Calculated properties

1. GaNi2S3 (space group #9): r2SCAN+U and PBEsol+U 46 component of the elastic stiffness tensor in Voigt notation -8.3 GPa
2. CdCu2SiTeSe3 (space group #8): r2SCAN 44 component of the elastic stiffness tensor in Voigt notation 34.5 GPa, 55 component of the elastic stiffness tensor in Voigt notation 34.6 GPa, 66 component of the elastic stiffness tensor in Voigt notation 16.2 GPa, 15 component of the elastic stiffness tensor in Voigt notation 0.6 GPa, 25 component of the elastic stiffness tensor in Voigt notation -0.3 GPa, 35 component of the elastic stiffness tensor in Voigt notation 0.6 GPa
3. BiNi2FeO6 (space group R3): r2SCAN+U and HSE06 11 component of the elastic stiffness tensor in Voigt notation 300 GPa, 12 component of the elastic stiffness tensor in Voigt notation 139 GPa, 13 component of the elastic stiffness tensor in Voigt notation 124 GPa, 33 component of the elastic stiffness tensor in Voigt notation 253 GPa, 44 component of the elastic stiffness tensor in Voigt notation 83.9 GPa, 14 component of the elastic stiffness tensor in Voigt notation -0.5 GPa
4. LiNbO3-type ZnGeO3 (space group R3c): r2SCAN 11 component of the elastic stiffness tensor in Voigt notation 426 GPa, 12 component of the elastic stiffness tensor in Voigt notation 179 GPa, 13 component of the elastic stiffness tensor in Voigt notation 127 GPa, 33 component of the elastic stiffness tensor in Voigt notation 341 GPa, 44 component of the elastic stiffness tensor in Voigt notation 103 GPa, 14 component of the elastic stiffness tensor in Voigt notation 7.0 GPa
5. CrPTe (space group #198): r2SCAN and PBEsol+U 11 component of the elastic stiffness tensor in Voigt notation 182 GPa, 12 component of the elastic stiffness tensor in Voigt notation 34.7 GPa, 44 component of the elastic stiffness tensor in Voigt notation 54.2 GPa
6. NH4MnAs3S6 (space group #146): r2SCAN and PBEsol+U 11 component of the elastic stiffness tensor in Voigt notation 56.8 GPa, 12 component of the elastic stiffness tensor in Voigt notation 18.5 GPa, 13 component of the elastic stiffness tensor in Voigt notation 8.9 GPa, 33 component of the elastic stiffness tensor in Voigt notation 26.4 GPa, 44 component of the elastic stiffness tensor in Voigt notation 7.9 GPa, 14 component of the elastic stiffness tensor in Voigt notation 1.8 GPa
7. Al2CaSiO6 (space group #5): r2SCAN 44 component of the elastic stiffness tensor in Voigt notation 106 GPa, 55 component of the elastic stiffness tensor in Voigt notation 74.6 GPa, 66 component of the elastic stiffness tensor in Voigt notation 91.4 GPa, 15 component of the elastic stiffness tensor in Voigt notation 25.6 GPa, 25 component of the elastic stiffness tensor in Voigt notation 21.1 GPa, 35 component of the elastic stiffness tensor in Voigt notation 6.8 GPa
8. GeO2 (space group #40): r2SCAN 11 component of the elastic stiffness tensor in Voigt notation 86.6 GPa, 12 component of the elastic stiffness tensor in Voigt notation 21.7 GPa, 13 component of the elastic stiffness tensor in Voigt notation 8.1 GPa, 22 component of the elastic stiffness tensor in Voigt notation 55.3 GPa, 23 component of the elastic stiffness tensor in Voigt notation 14.3 GPa, 33 component of the elastic stiffness tensor in Voigt notation 52.1 GPa
9. NdP3O9·3H2O (space group #174): r2SCAN 11 component of the elastic stiffness tensor in Voigt notation 68.5 GPa, 12 component of the elastic stiffness tensor in Voigt notation 8.0 GPa, 13 component of the elastic stiffness tensor in Voigt notation 41.6 GPa, 33 component of the elastic stiffness tensor in Voigt notation 151 GPa, 44 component of the elastic stiffness tensor in Voigt notation 6.3 GPa
10. Sb2TeS2 (space group #160): r2SCAN+rVV10 and r2SCAN 11 component of the elastic stiffness tensor in Voigt notation 91.0 GPa, 12 component of the elastic stiffness tensor in Voigt notation 31.3 GPa, 13 component of the elastic stiffness tensor in Voigt notation 19.9 GPa, 33 component of the elastic stiffness tensor in Voigt notation 38.8 GPa, 44 component of the elastic stiffness tensor in Voigt notation 17.7 GPa, 14 component of the elastic stiffness tensor in Voigt notation -9.3 GPa
11. wurtzite LaN (space group P63mc): r2SCAN 11 component of the elastic stiffness tensor in Voigt notation 131 GPa, 12 component of the elastic stiffness tensor in Voigt notation 101 GPa, 13 component of the elastic stiffness tensor in Voigt notation 80.5 GPa, 33 component of the elastic stiffness tensor in Voigt notation 81.2 GPa, 44 component of the elastic stiffness tensor in Voigt notation 40.2 GPa
12. La3Ga5HfO14 (space group P321): r2SCAN 11 component of the elastic stiffness tensor in Voigt notation 185 GPa, 12 component of the elastic stiffness tensor in Voigt notation 102 GPa, 13 component of the elastic stiffness tensor in Voigt notation 101 GPa, 33 component of the elastic stiffness tensor in Voigt notation 257 GPa, 44 component of the elastic stiffness tensor in Voigt notation 50.7 GPa, 14 component of the elastic stiffness tensor in Voigt notation -7.5 GPa
13. BiTeI (space group #156): r2SCAN+rVV10 and r2SCAN 11 component of the elastic stiffness tensor in Voigt notation 50.1 GPa, 12 component of the elastic stiffness tensor in Voigt notation 14.6 GPa, 13 component of the elastic stiffness tensor in Voigt notation 10.9 GPa, 33 component of the elastic stiffness tensor in Voigt notation 25.2 GPa, 44 component of the elastic stiffness tensor in Voigt notation 9.3 GPa, 14 component of the elastic stiffness tensor in Voigt notation -5.0 GPa
14. Eu3GaO6 (space group Cmc21): r2SCAN and HSE06 44 component of the elastic stiffness tensor in Voigt notation 54.9 GPa, 55 component of the elastic stiffness tensor in Voigt notation 48.8 GPa, 66 component of the elastic stiffness tensor in Voigt notation 44.6 GPa
15. BiSr4O7 (space group #4): r2SCAN and HSE06 46 component of the elastic stiffness tensor in Voigt notation 8.5 GPa
16. Mo5Bi14O36 (space group #5): r2SCAN 11 component of the elastic stiffness tensor in Voigt notation 132 GPa, 12 component of the elastic stiffness tensor in Voigt notation 38.1 GPa, 13 component of the elastic stiffness tensor in Voigt notation 56.4 GPa, 22 component of the elastic stiffness tensor in Voigt notation 121 GPa, 23 component of the elastic stiffness tensor in Voigt notation 54.0 GPa, 33 component of the elastic stiffness tensor in Voigt notation 117 GPa
17. Ca3GeSe4 (space group #25): r2SCAN+rVV10 and r2SCAN 11 component of the elastic stiffness tensor in Voigt notation 102 GPa, 12 component of the elastic stiffness tensor in Voigt notation 17.4 GPa, 13 component of the elastic stiffness tensor in Voigt notation 41.9 GPa, 22 component of the elastic stiffness tensor in Voigt notation 125 GPa, 23 component of the elastic stiffness tensor in Voigt notation 15.1 GPa, 33 component of the elastic stiffness tensor in Voigt notation 91.5 GPa
18. LiInSe2 (space group Pna21): r2SCAN+rVV10 and r2SCAN 44 component of the elastic stiffness tensor in Voigt notation 13.3 GPa, 55 component of the elastic stiffness tensor in Voigt notation 11.9 GPa, 66 component of the elastic stiffness tensor in Voigt notation 14.5 GPa
19. Zn2Si2SbAs3 (space group #5): r2SCAN 46 component of the elastic stiffness tensor in Voigt notation 0.7 GPa
20. YNb3P6O24 (space group #146): r2SCAN 15 component of the elastic stiffness tensor in Voigt notation 1.4 GPa
21. InLa3O6 (space group #36): r2SCAN 11 component of the elastic stiffness tensor in Voigt notation 186 GPa, 12 component of the elastic stiffness tensor in Voigt notation 74.8 GPa, 13 component of the elastic stiffness tensor in Voigt notation 84.2 GPa, 22 component of the elastic stiffness tensor in Voigt notation 188 GPa, 23 component of the elastic stiffness tensor in Voigt notation 79.2 GPa, 33 component of the elastic stiffness tensor in Voigt notation 233 GPa
22. Ga5As2PS3 (space group #25): r2SCAN 11 component of the elastic stiffness tensor in Voigt notation 129 GPa, 12 component of the elastic stiffness tensor in Voigt notation 11.5 GPa, 13 component of the elastic stiffness tensor in Voigt notation 34.3 GPa, 22 component of the elastic stiffness tensor in Voigt notation 116 GPa, 23 component of the elastic stiffness tensor in Voigt notation 32.2 GPa, 33 component of the elastic stiffness tensor in Voigt notation 81.3 GPa
23. CsGeB3O7 (space group Pna21): r2SCAN 44 component of the elastic stiffness tensor in Voigt notation 31.3 GPa, 55 component of the elastic stiffness tensor in Voigt notation 8.6 GPa, 66 component of the elastic stiffness tensor in Voigt notation 23.3 GPa
24. AlAsO4 (space group #82): r2SCAN 16 component of the elastic stiffness tensor in Voigt notation -0.6 GPa
25. BeZnTe2 (space group #160): r2SCAN+rVV10 and r2SCAN 11 component of the elastic stiffness tensor in Voigt notation 102 GPa, 12 component of the elastic stiffness tensor in Voigt notation 34.2 GPa, 13 component of the elastic stiffness tensor in Voigt notation 29.3 GPa, 33 component of the elastic stiffness tensor in Voigt notation 116 GPa, 44 component of the elastic stiffness tensor in Voigt notation 28.3 GPa, 14 component of the elastic stiffness tensor in Voigt notation -8.8 GPa
26. In3AsTeSe2 (space group #8): r2SCAN+rVV10 and r2SCAN 46 component of the elastic stiffness tensor in Voigt notation 5.6 GPa
27. TlBSe3 (space group Cc): r2SCAN 11 component of the elastic stiffness tensor in Voigt notation 33.8 GPa, 12 component of the elastic stiffness tensor in Voigt notation 17.2 GPa, 13 component of the elastic stiffness tensor in Voigt notation 14.9 GPa, 22 component of the elastic stiffness tensor in Voigt notation 28.2 GPa, 23 component of the elastic stiffness tensor in Voigt notation 5.3 GPa, 33 component of the elastic stiffness tensor in Voigt notation 75.0 GPa
28. ZnCu2SiSe2S2 (space group #5): r2SCAN 46 component of the elastic stiffness tensor in Voigt notation 0.8 GPa
29. VTaAg6Se8 (space group #115): r2SCAN+rVV10 and r2SCAN 11 component of the elastic stiffness tensor in Voigt notation 34.7 GPa, 12 component of the elastic stiffness tensor in Voigt notation 24.6 GPa, 13 component of the elastic stiffness tensor in Voigt notation 12.5 GPa, 33 component of the elastic stiffness tensor in Voigt notation 47.0 GPa, 44 component of the elastic stiffness tensor in Voigt notation 5.0 GPa, 66 component of the elastic stiffness tensor in Voigt notation 17.1 GPa
30. ordered Sn0.25Ge0.75Se (space group #6): r2SCAN+rVV10 and r2SCAN 11 component of the elastic stiffness tensor in Voigt notation 36.6 GPa, 12 component of the elastic stiffness tensor in Voigt notation 33.9 GPa, 13 component of the elastic stiffness tensor in Voigt notation 11.8 GPa, 22 component of the elastic stiffness tensor in Voigt notation 86.2 GPa, 23 component of the elastic stiffness tensor in Voigt notation 11.5 GPa, 33 component of the elastic stiffness tensor in Voigt notation 50.3 GPa
31. LiBa4CuO10C2 (space group #121): r2SCAN 11 component of the elastic stiffness tensor in Voigt notation 148 GPa, 12 component of the elastic stiffness tensor in Voigt notation 37.4 GPa, 13 component of the elastic stiffness tensor in Voigt notation 49.8 GPa, 33 component of the elastic stiffness tensor in Voigt notation 123 GPa, 44 component of the elastic stiffness tensor in Voigt notation 29.4 GPa, 66 component of the elastic stiffness tensor in Voigt notation 37.5 GPa
32. Al4BaSe7 (space group #7): r2SCAN+rVV10 and r2SCAN 46 component of the elastic stiffness tensor in Voigt notation 0.0 GPa